At the binary-encounter-Bethe (BEB) theory on G0W0 levels//ωB97X-D3(BJ) level, gaseous Cu(dmae)2 (name: bis(2-dimethylaminoethoxo)copper) (remark: not checked against measurements) shows a k_ion (Maxwellian electrons, kBT = 2 eV) of 1.1e-15 m³/s, a k_ion (Maxwellian electrons, kBT = 3 eV) of 7.5e-15 m³/s, a k_ion (Maxwellian electrons, kBT = 5 eV) of 4.5e-14 m³/s and a k_ion (Maxwellian electrons, kBT = 10 eV) of 2.3e-13 m³/s.

At the binary-encounter-Bethe (BEB) theory on G0W0 levels//ωB97X-D3(BJ) level, gaseous ZrI (name: zirconium monoiodide) (remark: not checked against measurements; a ground state's spin is unsure) shows a k_ion (Maxwellian electrons, kBT = 2 eV) of 2.3e-15 m³/s, a k_ion (Maxwellian electrons, kBT = 3 eV) of 1.1e-14 m³/s, a k_ion (Maxwellian electrons, kBT = 5 eV) of 4.4e-14 m³/s and a k_ion (Maxwellian electrons, kBT = 10 eV) of 1.5e-13 m³/s.

At the binary-encounter-Bethe (BEB) theory on G0W0 levels//ωB97X-D3(BJ) level, gaseous TaBr4 (name: tantalum tetrabromide) (remark: not checked against measurements) shows a k_ion (Maxwellian electrons, kBT = 2 eV) of 8.9e-16 m³/s, a k_ion (Maxwellian electrons, kBT = 3 eV) of 6.5e-15 m³/s, a k_ion (Maxwellian electrons, kBT = 5 eV) of 3.8e-14 m³/s and a k_ion (Maxwellian electrons, kBT = 10 eV) of 1.8e-13 m³/s.

At the binary-encounter-Bethe (BEB) theory on Hartree-Fock orbitals with an ωB97M-V threshold level, gaseous TeCl(NHtBu) (name: (tert-butylamido)chlorotellurium) (remark: not checked against measurements) shows a k_ion (Maxwellian electrons, kBT = 2 eV) of 7.6e-16 m³/s, a k_ion (Maxwellian electrons, kBT = 3 eV) of 5.1e-15 m³/s, a k_ion (Maxwellian electrons, kBT = 5 eV) of 3e-14 m³/s and a k_ion (Maxwellian electrons, kBT = 10 eV) of 1.5e-13 m³/s.

At the binary-encounter-Bethe (BEB) theory on G0W0 levels//ωB97X-D3(BJ) level, gaseous ZnHCl (name: chlorohydridozinc) (remark: not checked against measurements) shows a k_ion (Maxwellian electrons, kBT = 2 eV) of 1.3e-16 m³/s, a k_ion (Maxwellian electrons, kBT = 3 eV) of 1.3e-15 m³/s, a k_ion (Maxwellian electrons, kBT = 5 eV) of 8.9e-15 m³/s and a k_ion (Maxwellian electrons, kBT = 10 eV) of 4.8e-14 m³/s.

According to binary-encounter-Bethe (BEB) theory on G0W0 levels//ωB97X-D3(BJ), gaseous PbI2 (name: lead diiodide) (remark: not checked against measurements; too low, as an outer core shell is left out) has a k_ion (Maxwellian electrons, kBT = 2 eV) of 1.3e-15 m³/s, a k_ion (Maxwellian electrons, kBT = 3 eV) of 8.2e-15 m³/s, a k_ion (Maxwellian electrons, kBT = 5 eV) of 4.1e-14 m³/s and a k_ion (Maxwellian electrons, kBT = 10 eV) of 1.6e-13 m³/s.

At the binary-encounter-Bethe (BEB) theory on G0W0 levels//ωB97X-D3(BJ) level, gaseous Mg(NH2)(OiPr) (name: amido(isopropoxo)magnesium) (remark: not checked against measurements) shows a k_ion (Maxwellian electrons, kBT = 2 eV) of 5.3e-16 m³/s, a k_ion (Maxwellian electrons, kBT = 3 eV) of 3.9e-15 m³/s, a k_ion (Maxwellian electrons, kBT = 5 eV) of 2.4e-14 m³/s and a k_ion (Maxwellian electrons, kBT = 10 eV) of 1.2e-13 m³/s.

According to binary-encounter-Bethe (BEB) theory on Hartree-Fock orbitals with an ωB97M-V threshold, gaseous Rh(NMe2)2 (name: bis(dimethylamido)rhodium) (remark: not checked against measurements; its ionization threshold is unsure) has a k_ion (Maxwellian electrons, kBT = 2 eV) of 9.5e-16 m³/s.

According to binary-encounter-Bethe (BEB) theory on G0W0 levels//ωB97X-D3(BJ), gaseous Ta(NMe2)2 (name: bis(dimethylamido)tantalum) (remark: not checked against measurements) has a k_ion (Maxwellian electrons, kBT = 2 eV) of 3.9e-15 m³/s, a k_ion (Maxwellian electrons, kBT = 3 eV) of 1.6e-14 m³/s, a k_ion (Maxwellian electrons, kBT = 5 eV) of 6.2e-14 m³/s and a k_ion (Maxwellian electrons, kBT = 10 eV) of 2.3e-13 m³/s.

At the binary-encounter-Bethe (BEB) theory on G0W0 levels//ωB97X-D3(BJ) level, gaseous SiCl2(OEt) (name: dichloro(ethoxo)silicon) (remark: not checked against measurements) shows a k_ion (Maxwellian electrons, kBT = 2 eV) of 3.4e-16 m³/s, a k_ion (Maxwellian electrons, kBT = 3 eV) of 2.9e-15 m³/s, a k_ion (Maxwellian electrons, kBT = 5 eV) of 2.1e-14 m³/s and a k_ion (Maxwellian electrons, kBT = 10 eV) of 1.1e-13 m³/s.

According to binary-encounter-Bethe (BEB) theory on Hartree-Fock orbitals with an ωB97M-V threshold, gaseous NbBr (name: niobium monobromide) (remark: not checked against measurements) has a k_ion (Maxwellian electrons, kBT = 2 eV) of 1.1e-15 m³/s.

According to binary-encounter-Bethe (BEB) theory on Hartree-Fock orbitals with an ωB97M-V threshold, gaseous V(NtBu)F3 (name: (tert-butylimido)trifluorovanadium) (remark: not checked against measurements; its ionization threshold is unsure) has a k_ion (Maxwellian electrons, kBT = 2 eV) of 1.4e-16 m³/s, a k_ion (Maxwellian electrons, kBT = 3 eV) of 1.5e-15 m³/s, a k_ion (Maxwellian electrons, kBT = 5 eV) of 1.3e-14 m³/s and a k_ion (Maxwellian electrons, kBT = 10 eV) of 8.5e-14 m³/s.